Computed values

* MnLi$_{5}$F$_{8}$ (space group Cmmm, No. 65): PBE+U maximum site-projected spin moment 3.810 Bohr magnetons